Computed values

According to HSE06@PBE, Hf3Si3N8 (space group No. 5) (-0.5% biaxial strain in the (001) plane) has a computed VBM–CBM gap of 3.0 eV. According to HSE06 hybrid DFT, ordered MgSe0.125Te0.875 (space group No. 25) (+4.5% uniaxial strain along [010], other dimensions held) has a CBM effective mass of 0.19 mₑ. According to PBEsol+SOC, CoAl6 (space group No. 166) has a magnetic moment of 0.1 μB/atom. At the WC level, Mo2Ag2CuAl3 (space group No. 99) (remark: doubtful: it includes the strain energy of another functional's geometry) shows a ΔEf of 0.1 eV/atom.